Crystal & Symmetry & Method & Result \\
\hline
antifluorite lithium telluride & Fm-3m & r²SCAN & one-dimensional rms displacement of Li atoms at 0 K 0.097 Å; one-dimensional rms displacement of Te atoms at 0 K 0.042 Å \\
K2HgCl4·H2O & Pbam & r²SCAN & one-dimensional rms displacement of K atoms at 0 K 0.068 Å; one-dimensional rms displacement of Hg atoms at 0 K 0.048 Å; one-dimensional rms displacement of O atoms at 0 K 0.089 Å; one-dimensional rms displacement of H atoms at 0 K 0.152 Å; one-dimensional rms displacement of Cl atoms at 0 K 0.067 Å \\
MgNiFe4O8 & C2/m & r2SCAN+U & one-dimensional rms displacement of Mg atoms at 0 K 0.048 Å; one-dimensional rms displacement of Ni atoms at 0 K 0.038 Å; one-dimensional rms displacement of Fe atoms at 0 K 0.038 Å; one-dimensional rms displacement of O atoms at 0 K 0.052 Å \\
Li4SeO5 & C2/c & r²SCAN & one-dimensional rms displacement of Li atoms at 0 K 0.082 Å; one-dimensional rms displacement of Se atoms at 0 K 0.034 Å; one-dimensional rms displacement of O atoms at 0 K 0.056 Å \\